Computed values

transition-state theory on r2SCAN+rVV10 (no better than guessing on published processes) gives the initial uptake of bis(cyclopentadienyl)dihydridomolybdenum with no inhibitor on a-Si3N4 (4.3 NH2/nm², 4.3 NH/nm²) vs. a-SiO2 (4.1 OH/nm²) (partial pressure of the precursor: 10 Pa) (remark: this method missed its lab check on sticking probabilities; first steps on ideal surfaces, not a film's selectivity; one patch of a glass that a learned potential made; the limits are for a further step that takes 1 s or no time; the slab has a lower form; this approach missed its lab check on selectivity; uptake on SiO2 may be too high) a log₁₀ of uptake rate on Si3N4 over SiO2 (lower limit, 150 °C) of -21.8, a log₁₀ of uptake rate on Si3N4 over SiO2 (lower limit, 250 °C) of -14.0, a log10 of the Si3N4/SiO2 uptake rate ratio, upper limit, at 150 °C of -14.4 and a log10 of the Si3N4/SiO2 uptake rate ratio, upper limit, at 250 °C of -11.8.